When a neutral Sc-on-In antisite (site 4 of 4) in ScIn4AlN6 (C2) (36-atom cell) is calculated with DFT-HSE06, the calculated largest E$_g$ near the Fermi energy is 2.211 eV and the calculated E$_{gap}$ (HOMO-LUMO) is 2.211 eV.
We ran DFT-HSE06 on Ti substituting for Mg (3-fold site) in Mg3BN3 (P63/mmc) (1 in 24) (remark: doubtful: the moment doesn't fit the electron count, so bands are partly filled on this k-mesh) and found that its calculated largest E$_g$ near the Fermi energy is 1.014 eV, its calculated E$_{gap}$ (HOMO-LUMO) is 0.000 eV, its total magnetic moment per cell is 1 μB and its maximum spin magnetic moment on a single atom is 0.818 μB.
When AlGaS$_3$ (R32) is calculated with CAM-B3LYP, the calculated largest E$_g$ near the Fermi energy is 5.194 eV and the calculated E$_{gap}$ (HOMO-LUMO) is 5.194 eV.
We ran DFT-HSE06 on a neutral Cd vacancy in Cd2HgO3 (Cm) (30-atom cell) and found that its calculated largest E$_g$ near the Fermi energy is 0.753 eV, its calculated E$_{gap}$ (HOMO-LUMO) is 0.598 eV, its total magnetic moment per cell is 2 μB and its maximum spin magnetic moment on a single atom is 0.587 μB.
When a substitutional Pb impurity at the Si site ($\mathrm{Pb_{Si}}$) in β-MoSi$_2$ (1 of 18 replaced) is calculated with DFT-HSE06, the calculated largest E$_g$ near the Fermi energy is 0.417 eV and the calculated E$_{gap}$ (HOMO-LUMO) is 0.417 eV.
When MgCN2 (R-3m) is calculated with DD-r2SCANH, the calculated largest E$_g$ near the Fermi energy is 6.631 eV and the calculated E$_{gap}$ (HOMO-LUMO) is 6.631 eV.
We ran DD-RSH-CAM on S substituting for O (site 4 of 4) in BaH2I2O7 (C2/c) (1 in 14) and found that its calculated largest E$_g$ near the Fermi energy is 5.130 eV and its calculated E$_{gap}$ (HOMO-LUMO) is 5.130 eV.
We ran DFT-HSE06 on a neutral Mg self-interstitial ($\mathrm{Mg_{i}}$) in MgLiBN$_2$ (I$\bar{4}$m2) (supercell of 45 atoms) and found that its calculated largest E$_g$ near the Fermi energy is 2.575 eV and its calculated E$_{gap}$ (HOMO-LUMO) is 1.185 eV.
We ran DSH on a substitutional As impurity at the N site ($\mathrm{As_{N}}$) (next to 1 Ga, 2 Ge and 1 Zn) in Ga$_2$Zn$_3$Ge$_3$N$_8$ (P$\bar{4}$) (1 of 16 replaced) and found that its calculated largest E$_g$ near the Fermi energy is 2.049 eV and its calculated E$_{gap}$ (HOMO-LUMO) is 2.049 eV.
Measurements on undoped MgGeP2 (sphalerite, F-43m) find a band gap of 2.0 eV. When a substitutional Hf impurity at the Mg site ($\mathrm{Hf_{Mg}}$) in chalcopyrite MgGeP$_2$ (1 of 8 replaced) is calculated with DFT-HSE06 (remark: doubtful: the run may have ended in a false, metastable or unconverged electronic or spin state), the calculated largest E$_g$ near the Fermi energy is 1.454 eV, the calculated E$_{gap}$ (HOMO-LUMO) is 0.000 eV, the total magnetic moment per cell is 0.250 μB and the maximum spin magnetic moment on a single atom is 0.068 μB.
When a substitutional Re impurity at the Pb site ($\mathrm{Re_{Pb}}$) in tetragonal TiPbO$_3$ (1 of 8 replaced) is calculated with DFT-PBEsol, the calculated largest E$_g$ near the Fermi energy is 0.664 eV and the calculated E$_{gap}$ (HOMO-LUMO) is 0.122 eV.
As measured, ZnGeP2 (I-42d) has a band gap of 2.1 eV (single crystal, 300 K). We ran DD-r2SCANH on chalcopyrite-type ZnGeP$_2$ and found that its calculated largest E$_g$ near the Fermi energy is 1.923 eV and its calculated E$_{gap}$ (HOMO-LUMO) is 1.923 eV.